r²SCAN+rVV10 gives the reaction SiH2Br2(g) → SiH2Br* + Br* (dissociative adsorption) at two bonded surface atoms (bare Si and bare Si) on otherwise H-passivated Si(110) surface (calculated in a cell of 1.25 square nanometers) (remark: not checked against measurements) an adsorption energy before reaction (negative if bound) of -0.51 eV and a reaction energy (from the separated reactants to the product) of -2.57 eV.

RPBE//r²SCAN+rVV10 predicts that the reaction (O)2Hf(NEtMe)2* + H2O → (O)2Hf(NEtMe)(OH)* + HNEtMe (co-reactant's ligand exchange; following O-H* + Hf(NEtMe)4 → O-Hf(NEtMe)3* + HNEtMe and then O-H* + O-Hf(NEtMe)3* → (O)2Hf(NEtMe)2* + HNEtMe; the grafted Hf is bonded to two O of the surface) on amorphous SiO2 with a surface OH concentration of 4.1 per nm² (cell cross-section 1.45 nm² parallel to the surface) (remark: not checked against measurements; one patch of a glass that a learned potential made; the reference surface relaxed to a lower form) has an adsorption energy before reaction (negative if bound) of -0.18 eV, a reaction energy (from the separated reactants to the separated products) of -0.84 eV, a reaction energy (from the separated reactants to the separated products, at the best site found) of -0.79 eV, a reaction energy (from the separated reactants to the adsorbed products, before desorption) of -0.60 eV and a desorption energy of the gaseous product of -0.25 eV.

RPBE//r²SCAN+rVV10 predicts that the reaction GeH4(g) + H* → GeH3* + H2(g) (exchange with a surface group; the molecule's Ge atom gives one of its own H atoms to the leaving group, and takes the surface's) at a surface Si atom on Si(001)-(2×1)-H surface, one Ge atom located just below the surface reaction site (cell cross-section 2.36 nm² parallel to the surface) (remark: not checked against measurements) has an adsorption energy before reaction (negative if bound) of 0.18 eV, a reaction energy (from the separated reactants to the separated products) of -0.10 eV, a reaction energy (from the separated reactants to the adsorbed products, before desorption) of 0.05 eV and a desorption energy of the gaseous product of -0.15 eV.